Simulation summary

| Compound | Symmetry | Case | Functional | Remark | Result |
|---|---|---|---|---|---|
| sphalerite-type CdTe | - | point defect Ti_i | hybrid DFT (HSE06) | a lower state may be missing; a charge may not be stable; a further charge may be stable; this method missed its lab check | highest stable defect charge state 3 e |
| Cu2Al3 | P-3m1 | free-standing (11-20) slab, 0.2 nm thick,, conduction along [0001] at 300 K, thickness of 1 atomic plane | PBEsol on rescaled r²SCAN geometries | not checked against measurements | Sharvin conductance per unit width with E_F shifted by -0.2 eV 3.90 G₀/nm; Sharvin conductance per unit width with E_F shifted by -0.1 eV 3.87 G₀/nm; Sharvin conductance per unit width with E_F shifted by +0.1 eV 3.12 G₀/nm; Sharvin conductance per unit width with E_F shifted by +0.2 eV 2.39 G₀/nm |
| HfZrO4 | P21 | Bi on Hf's site, an ordered alloy | r²SCAN with HSE06 band edges | such peaks were too low in GaN; this method missed its lab check on levels | free-to-bound emission peak (radiative electron capture, initial q = +1) 2.76 eV |
| a regular Al-O bond near the interface of Al2O3 on As-terminated GaAs(001) | - | 2.7 Å into the amorphous Al2O3 from interface 1, the upper As-terminated (001) face of GaAs against Al2O3, total charge 0, reaction: Al-O + H2 → Al-H + H-O | RPBE + transition-state theory with a kT/h prefactor | one path at one site in one model; the bonds that change differ from those named; not checked against measurements | log10 of the forward rate constant (s⁻¹) from the ZPE-corrected barrier at 125 °C -1.7; log10 of the forward rate constant (s⁻¹) from the ZPE-corrected barrier at 400 °C 4.5; log10(k_rev/s⁻¹) with zero-point energy correction at 125 °C 6.6; log10(k_rev/s⁻¹) with zero-point energy correction at 400 °C 9.4 |